Computed values

| formula | system | theory | remark | harmonic wavenumber [cm-1] |
|---|---|---|---|---|
| hydroxylated α-cristobalite SiO2(101) (single silanols, 4.9 OH/nm²) | band of the Mo-O stretch of O bonded to Mo (the higher in wavenumber of 2 such; one mode per cell) at the reacting site after the step O-SiMe3* + MoO2Cl2 → O-MoO2Cl* + SiMe3Cl (earlier: SiMe3(NMe2) binds at O-H and loses NMe2 as HNMe2), simulation cell of 1.6 nm² | rev-vdW-DF2 | such values missed their lab check in r2SCAN+rVV10; the product may have lower forms | 987 |
| amorphous Si3N4 with 4.3 NH2/nm² and 4.3 NH/nm² | band of the wag of NH2 bonded to Si (the higher in wavenumber of 2 such; one mode per cell) at the reacting site after the step N-H* + SiMe3(NMe2) → N-SiMe3* + HNMe2, simulation cell of 1.2 nm² | rev-vdW-DF2 | such values missed their lab check in r2SCAN+rVV10; one small patch, and a learned potential made the glass; the product may have lower forms | 728 |
| hydroxyl-terminated monoclinic HfO2(-111) with 2.3 terminal and 2.3 bridged OH per nm² | band of the Hf-O stretch of OH bonded to Hf and In (mixed with the symmetric In-C stretch of CH3 bonded to In; In-O stretch of OH bonded to Hf and In; one mode per cell) at the reacting site after the step O-H* + InMe3 → O-InMe2* + CH4, simulation cell of 1.3 nm² | DFT (PBEsol) | such values missed their lab check in r2SCAN+rVV10; another conformer than in r2SCAN+rVV10; noisy force constants; the product may have lower forms; less sure, as it couples to atoms that were held | 480 |
| pristine Ru(0001) | band of the umbrella of CH3 bonded to Pt (the higher in wavenumber of 2 such; one mode per cell) at the reacting site after the step Pt(MeCp)Me3 → C9H15Pt* + H* (Pt(MeCp)Me3 dissociates at a C-H bond of the ring's methyl), simulation cell of 1.0 nm² | DFT (PBEsol) | such values missed their lab check in r2SCAN+rVV10; the product may have lower forms | 1226 |
| clean (2 × 1) Si(001) surface | gain peak (mostly the Si-H stretch of SiH2 bonded to Cl and Ge; the lower in wavenumber of 2 such) in the infrared difference spectrum (after less before, reacting groups only, field normal to the surface, 20 cm-1 line width) of the step SiH3Cl(g) → SiH2Cl* + H* (at the two atoms of one dimer (bare Si and bare Ge)), simulation cell of 2.4 nm² | r2SCAN+rVV10 | the product may have lower forms | 2197 |